Formula & Symmetry & Theory & Theoretical Eg,dir − Eg (G0W0, no excitonic effects) [eV] \\
\hline
barium palladium oxide (Ba2PdO3) & Immm, orthorhombic & G0W0 from r2SCAN & 0.49 \\
Be2AlPN4 & Pnma & G0W0 from r2SCAN & 0.10 \\
barium nickel palladium oxide (Ba2NiPdO4) & P2_1/m, monoclinic & G0W0 from r2SCAN & 0.05 \\
3R-gallium selenide & - & G0W0 from r2SCAN & 0.00 \\
Mg3Si4(BF4)6F16 & P-3, trigonal & G0W0 from r2SCAN & 0.02 \\
LiLuScTaO6 & Pm, monoclinic & G0W0 from r2SCAN & 0.00 \\
arsenic trioxide & Cc, monoclinic & G0W0 from r2SCAN & 0.12 \\
Ba2SrSc2O6 & I4/mmm & G0W0 from r2SCAN & 0.00 \\
LiSiBO4 & I-4, tetragonal & G0W0 from r2SCAN & 0.55 \\
Si2O3F2 & R-3m & G0W0 from r2SCAN & 0.00 \\
mercury beryllium sulfide (HgBeS2) & I-42d, tetragonal & G0W0 from r2SCAN & 0.00 \\
C14H6N6Se & P-1, triclinic & G0W0 from r2SCAN & 0.04 \\
rubidium lithium niobium oxide (Rb2LiNbO4) & Cmc2_1, orthorhombic & G0W0 from r2SCAN & 0.04 \\
Mg2Si3(BF4)4F12 & P3, trigonal & G0W0 from r2SCAN & 0.00 \\
strontium hexafluorosilicate & R-3, rhombohedral & G0W0 from r2SCAN & 0.21 \\
CsMgCl3·6H2O & C2/c, monoclinic & G0W0 from r2SCAN & 0.00 \\